Simulation summary

Q: What does DFT-PBE give for TiWAl2Co2 (C2221)?
A: The energy of formation is -0.3 eV per atom.

Task: estimate the PET-OMAD-S (machine-learned potential) result for Si8C7Ge (Pm).
Answer: energy of formation 0.0 eV per atom

Task: estimate the DFT-PBE result for Hf3NbO8 (P-4m2) (remark: doubtful: it includes the strain energy of another functional's geometry).
Answer: energy of formation -3.2 eV per atom

Measurements on HfCl4 (P2/c) find a formation enthalpy of -233.9 kcal/mol.
Q: What does PBE+D3(BJ) give for HfCl4 (C2/c)?
A: The energy of formation is -2.0 eV per atom.

Task: estimate the WC result for Pb2ZrTiO6 (P4mm) (remark: doubtful: it includes the strain energy of another functional's geometry).
Answer: energy of formation -2.4 eV per atom

Task: estimate the r2SCAN+D3(BJ) result for Cu2InAlSe4 (P-3m1).
Answer: energy of formation -0.4 eV per atom

Q: What does DFT-r2SCAN give for CdHg3Zn2Te6 (P3m1)?
A: The energy of formation is -0.3 eV per atom.

Q: What does SevenNet-0+D3(BJ) (machine-learned potential) give for ScIn2GaO6 (R-3) (R-3 order with 100% unlike pairs)?
A: The energy of formation is -2.2 eV per atom.